{"compound": "Ru1 S6 Zr3", "space_group": "R-3, rhombohedral", "method": "r2SCAN", "absorption cross section per particle volume (C_abs/V) for a small sphere immersed in water, 400 to 700 nm [μm²/μm³]": 15, "absorption cross section per particle volume (C_abs/V) for a small sphere immersed in water, 700 to 1350 nm [μm²/μm³]": 11}
{"compound": "Au1 Ba2 In1", "space_group": "P4/mmm, tetragonal", "method": "r2SCAN", "absorption cross section per particle volume (C_abs/V) for a small sphere immersed in water, 400 to 700 nm [μm²/μm³]": 36, "absorption cross section per particle volume (C_abs/V) for a small sphere immersed in water, 700 to 1350 nm [μm²/μm³]": 7.7}
{"compound": "Pd3Cu4Au", "space_group": "P4/mmm", "method": "r2SCAN", "absorption cross section per particle volume (C_abs/V) for a small sphere immersed in water, 400 to 700 nm [μm²/μm³]": 20, "absorption cross section per particle volume (C_abs/V) for a small sphere immersed in water, 700 to 1350 nm [μm²/μm³]": 4.4}
{"compound": "La2NiGa8", "space_group": "P4/mmm", "method": "r2SCAN", "absorption cross section per particle volume (C_abs/V) for a small sphere immersed in water, 400 to 700 nm [μm²/μm³]": 13, "absorption cross section per particle volume (C_abs/V) for a small sphere immersed in water, 700 to 1350 nm [μm²/μm³]": 3.6}
{"compound": "B4 Ti2 V1", "space_group": "Immm, orthorhombic", "method": "r2SCAN", "absorption cross section per particle volume (C_abs/V) for a small sphere immersed in water, 400 to 700 nm [μm²/μm³]": 13, "absorption cross section per particle volume (C_abs/V) for a small sphere immersed in water, 700 to 1350 nm [μm²/μm³]": 5.0}
{"compound": "Mg7Ag3", "space_group": "C2/m", "method": "r2SCAN", "absorption cross section per particle volume (C_abs/V) for a small sphere immersed in water, 400 to 700 nm [μm²/μm³]": 8.4, "absorption cross section per particle volume (C_abs/V) for a small sphere immersed in water, 700 to 1350 nm [μm²/μm³]": 2.4}
{"compound": "Ca1 Ni4 Si2 Sr1", "space_group": "P-6m2, hexagonal", "method": "r2SCAN", "absorption cross section per particle volume (C_abs/V) for a small sphere immersed in water, 400 to 700 nm [μm²/μm³]": 27, "absorption cross section per particle volume (C_abs/V) for a small sphere immersed in water, 700 to 1350 nm [μm²/μm³]": 5.9}
{"compound": "MgAgAu2Zn2", "space_group": "P-3m1", "method": "r2SCAN", "absorption cross section per particle volume (C_abs/V) for a small sphere immersed in water, 400 to 700 nm [μm²/μm³]": 16, "absorption cross section per particle volume (C_abs/V) for a small sphere immersed in water, 700 to 1350 nm [μm²/μm³]": 1.6}